Simulation summary

We ran hybrid DFT (HSE06) on K2CrO4 in Pnma (remark: the highest polar mode's) and found that its TO phonon at Γ is 992 cm⁻¹. We ran revPBE on monoclinic WNiO4 (remark: the highest polar mode's) and found that its TO phonon at Γ is 793 cm⁻¹. When tetragonal MoBaO4 is calculated with DFT (r2SCAN) (remark: the highest polar mode's), the TO phonon at Γ is 814 cm⁻¹. Experimentally, Ge (Fd-3m) has a zone-centre TO phonon of 303 cm⁻¹ (300 K) and a zone-centre LO phonon of 37 meV (300 K). We ran DFT (r2SCAN) on alpha-Ge and found that its TO phonon at Γ is 297 cm⁻¹ and its LO phonon at Γ is 297 cm⁻¹. When parascandolaite (MgKF3) is calculated with optB88-vdW (remark: the highest polar mode's), the TO phonon at Γ is 465 cm⁻¹. When scheelite-type MoSrO4 is calculated with revPBE (remark: the highest polar mode's), the TO phonon at Γ is 778 cm⁻¹. When rutile SnO2 in P42/mnm, no. 136 is calculated with RPBE (remark: the highest polar mode's), the TO phonon at Γ is 527 cm⁻¹. We ran r²SCAN+D3 on stibnite Sb2S3 in Pnma (remark: the highest polar mode's) and found that its TO phonon at Γ is 346 cm⁻¹. In the lab, InSb (F-43m) shows a zone-centre TO phonon of 22.9 meV (zinc blende, single crystal, 300 K). We ran BLYP on zincblende InSb and found that its TO phonon at Γ is 152 cm⁻¹. Experiment gives CdF2 (Fm-3m) a zone-centre TO phonon of 202 cm⁻¹ (fluorite, single crystal, 295 K). We ran BLYP on cubic CdF2 and found that its TO phonon at Γ is 185 cm⁻¹. When GaAs (F-43m) is measured, the zone-centre TO phonon is 273 cm⁻¹ (zinc blende, infrared lattice spectra). When zinc-blende GaAs in F-43m is calculated with r²SCAN+D4, the TO phonon at Γ is 269 cm⁻¹. We ran DFT-PBE on Al2W3O12 in Pbcn (remark: the highest polar mode's) and found that its TO phonon at Γ is 1017 cm⁻¹. Measurements on CaSe (Fm-3m) find a zone-centre TO phonon of 168 cm⁻¹. When B1 CaSe is calculated with optB88-vdW, the TO phonon at Γ is 180 cm⁻¹. When SrSe (Fm-3m) is measured, the zone-centre TO phonon is 141 cm⁻¹. We ran r²SCANh on rocksalt SrSe in Fm-3m, no. 225 and found that its TO phonon at Γ is 137 cm⁻¹. In experiments on LiH (Fm-3m), the zone-centre TO phonon is 584 cm⁻¹ (table mostly at 300 K). When NaCl-type LiH is calculated with revPBE+D3, the TO phonon at Γ is 755 cm⁻¹. Experimentally, NaI (Fm-3m) has a zone-centre TO phonon of 117 cm⁻¹ (infrared reflectivity oscillator fit). When rocksalt NaI is calculated with vdW-DF-cx, the TO phonon at Γ is 122 cm⁻¹.